According to DFT (PBEsol), the (001) face of WCrB (No. 62) (10.6 Å film) has a D(E) averaged from about 0.2 eV below to about 0.2 eV above EF of 0.665 states/eV per atom.
According to MACE-MPA-0 (machine-learned potential), ZrNbSn2Te7Se (No. 6) (remark: doubtful: it includes the strain energy of another functional's geometry) has a ΔEf of -0.4 eV/atom.